compound, functional, remark, highest-frequency Γ mode without LO–TO splitting [cm⁻¹], expt.
diamond (C), SevenNet-l3i5 (machine-learned potential), without LO-TO splitting, 1183, "highest zone-centre phonon = 1332 cm⁻¹ (diamond, single crystal, T2g, Raman)"